Calculated properties

At the r2SCAN level, Ni2PdCu6 [P-6m2] shows a mean Bader basin volume (Ni) of 11.5 Å³, a mean Bader basin volume (Pd) of 14.0 Å³ and a mean Bader basin volume (Cu) of 11.6 Å³.